Simulation summary

NbAsP (space group C2/m) (+1.2% shear strain between [001] and [010]) was studied in r2SCAN meta-GGA, where its lowest q = 0 optical phonon frequency ν_opt (minus sign if imaginary) equals 144.8 1/cm.